With DFT-HSE06, we obtain for ScRhIn5 [P4/mmm] an electronic density of states near the Fermi level (within about 0.2 eV) of 0.250 states/eV per atom.
With DFT-r2SCAN, we obtain for C49 ZrSi₂ (at 10 GPa) a calculated electronic band gap of 0.0 eV. As measured, ZrSi2 (Cmcm) at ambient pressure has a band gap of 0 eV (metallic, no gap).
With DFT-r2SCAN, we obtain for V4WC4N [R-3m] an electronic density of states near the Fermi level (within about 0.2 eV) of 0.501 states/eV per atom.
With optB88-vdW, we obtain for CuCoSe₂ [P4̄m2] (cell parameters taken from MnCoSe₂) a magnetic moment per atom of 0.6 Bohr magnetons per atom.
Calculations on Cu₂CrGeSe₄ [I4̄2m] with BLYP yield a calculated electronic band gap of 0.0 eV.
Calculations on KNaCdSnS₄ [I4̄] (ordered I4̄ structure with 33% unlike-atom pairs) with DFT-PBEsol yield a mean atomic volume of 26 Å^3/atom.
Calculations on Ca₃SO₆ [R3̄] (cell parameters taken from Ca₃SeO₆) with DFT-HSE06 yield an average electron effective mass of 0.46 m_0.
Calculations on SnTaVS6 [P-31m] with DFT (LDA) (remark: not the ground state) yield an electronic density of states near the Fermi level (within about 0.4 eV) of 0.495 states/eV per atom, a spin polarization near the Fermi level of 28.40 % and a maximum local spin moment of 0.455 μ_B.
Calculations on Gd₄SnPTe₂ [P2/m] with DFT-HSE06 (remark: doubtful: it includes the strain energy of another functional's geometry) yield a heat of formation of -1.4 eV per atom.
Calculations on La3Cu2Zn4 [C2/m] with HISS yield a mean atomic volume of 23 Å^3/atom.
Calculations on BaFeSbO₆ [P312] (AFM, alternating (0001) planes) with DFT-HSE06 yield a calculated electronic band gap of 2.6 eV.
With DFT-HSE06, we obtain for BeCd₃Te₄ [I4̄2m] ([100]–[001] shear strain: +1.12%) a calculated electronic band gap of 2.0 eV.
With DFT (LDA), we obtain for MnTiCl₆ [R3̄] ([112̄0]–[0001] shear strain: +1.12%) a magnetic moment per atom of 0.6 Bohr magnetons per atom.
Calculations on C₄H₅PO₄S [P1̄] with rVV10 yield a mean atomic volume of 12 Å^3/atom.
Calculations on YNiCu [Pmma] ((100) in-plane biaxial strain of +1%) with DFT (LDA) yield a mean atomic volume of 17 Å^3/atom.
Calculations on Ta₅Mo₃ [P4/mmm] with PET-OMat-S (machine-learned potential) yield a bulk elastic modulus of 212 GPa.
Calculations on Y₂CoMnCSi₂ [Cm] with DFT (LDA) yield an electronic density of states near the Fermi level (within about 0.2 eV) of 0.477 states/eV per atom.
Calculations on CsIF₂ [P6₃/mmc] with DFT-HSE06 yield a lattice parameter a of 4.942 Å, a mass per unit volume of 3.629 g/cm3 and a mean nearest-neighbor separation of 2.334 Å.
Calculations on CrPt₃S₈ [C2/m] with r2SCAN+rVV10 (remark: doubtful: it includes the strain energy of another functional's geometry) yield a heat of formation of -0.6 eV per atom.
Calculations on Pb₃Zn₂Te₅ [R3̄m] (cell parameters taken from Pb₃Cd₂Te₅) with DFT-r2SCAN yield an electronic density of states near the Fermi level (within about 0.2 eV) of 0.071 states/eV per atom.
Calculations on Fe₅Pd [P3̄m1] with BLYP (remark: doubtful: it includes the strain energy of another functional's geometry) yield a heat of formation of 0.1 eV per atom.
With DFT-PBEsol, we obtain for CdN₄H₈Cl₂ [C2/m] a mean atomic volume of 10 Å^3/atom.
With DFT-PBEsol, we obtain for Pb₃Hg₃S₂Se₄ [P3̄m1] a heat of formation of -0.3 eV per atom.
With DFT-HSE06, we obtain for Ti₁₀Zn₈GaGe [I4/mmm] a calculated electronic band gap of 0.0 eV.